DFT results

Crystal & Symmetry & Theory & Volume [Å³ per atom] \\
\hline
Ra$_2$PtUO$_6$ & I4/m, No. 87 & r²SCAN+rVV10 & 16 \\